(0 1 0)-oriented In2Al2PAs3 surface [Cm], 4.1 Å slab | LDA | ionization energy: 5.6 eV
(0 1 0)-oriented Li2GaAlO4 surface [C2/m], 7.2 Å slab | HSE06@PBE | ionization energy: 7.2 eV
(1 0 0)-oriented PdSeS surface [Pca21], 5.8 Å slab | r2SCAN | ionization energy: 5.6 eV
PtS2, neutral missing Pt atom in a sheet, 36-atom simulation cell | PBE | ionization energy: 5.9 eV
InScZnO4 [R3m], (11-20) surface, 8.5 Å film | PBEsol | ionization energy: 5.4 eV
Mg3Zn2HgO6 [C2], (100) surface, 14.7 Å film | PBE | ionization energy: 5.9 eV
Si3GeSn2 [Imm2], (100) surface, 8.2 Å film, hydrogen-capped | LDA | ionization energy: 4.6 eV
HfSeS [P3m1], sheet, 4 layers | HSE06@PBE (remark: doubtful) | ionization energy: 6.1 eV
Bi2Sb2Se3Te3 [Cm], nanosheet, 1 layer thick | PBE+D3(BJ) (remark: doubtful) | ionization energy: 5.6 eV
CdAsO3, nanosheet | rSCAN | ionization energy: 7.7 eV
(0 1 0)-oriented ordered In0.5Al0.5N surface [Pmc21], 17.3 Å slab | r2SCAN | ionization energy: 5.3 eV
(1 0 0)-oriented HInO2 surface [Pmn21], 9.9 Å slab | HSE06@PBE | ionization energy: 7.8 eV